Simulation summary

Compound, Case, Theory, Ionization potential (IP) [eV]
scotlandite (lead sulphite), "(0 1 0) facet, 10.6 Å thick layer", HSE06@PBE, 6.9